Computed values

At the PBEsol level, KAlSbH (R3m) shows a ΔHf of -0.3 eV/atom.
According to SevenNet-0 (machine-learned potential), CuAu2BiSe4 (I-42m) has a ΔHf of -0.1 eV/atom.